substitutional Zn on the W site in amorphous W4N, mean across local environments, one per site | r²SCAN (remark: not checked against measurements; a learned potential made the glass; only 2 sites gave a value; sites were chosen for an easy hop of the host's atom) | binding energy to a neighbouring W vacancy (positive if they attract) 0.06 eV | barrier to hop into a neighbouring W vacancy 0.36 eV | activation energy of the vacancy hop relative to W's own (barrier difference less binding) -0.64 eV
substitutional Al on the W site in amorphous W39Si23N38, mean across local environments, one per site | PBEsol on r²SCAN geometries (remark: not checked against measurements; a learned potential made the glass; some hops don't start from their lowest state; sites were chosen for an easy hop of the host's atom) | binding energy to a neighbouring W vacancy (positive if they attract) 0.14 eV | activation energy of the vacancy hop relative to W's own (barrier difference less binding) -1.18 eV